Simulation summary

rhombohedral Nb2V3Si [R-3m] / r2SCAN / bare conduction-electron plasma energy E_p: 3.80 eV / minimum unscreened plasma energy over polarizations: 3.73 eV / lowest plasmon energy: 20.67 eV / total solar absorptance of an opaque surface: 37 % / daylight transmittance of a 10 nm film: 15 % / width of the photon-energy range with hyperbolic dispersion: 0.00 eV
CuCoF4 [I4/mcm] / r2SCAN+U / magnetic moment on the copper atom: -0.76 Bohr magnetons / magnetic moment on the cobalt atom: 2.71 Bohr magnetons